Within r2SCAN, PtRhW [Imm2] is found to have an electron-phonon coupling constant λ of 0.422 and an electrons' mean free path at 300 K of 8.438 nm.

Within r2SCAN, MgTiCu4 [F-43m] is found to have an electron-phonon coupling constant λ of 0.209 and an electrons' mean free path at 300 K of 8.212 nm.

Within r2SCAN, AgAuZr6 [Pm-3] is found to have an electron-phonon coupling constant λ of 0.729 and an electrons' mean free path at 300 K of 2.619 nm.

Within r2SCAN, W3VC4 [Cmm2] is found to have an electron-phonon coupling constant λ of 0.425 and an electrons' mean free path at 300 K of 6.856 nm.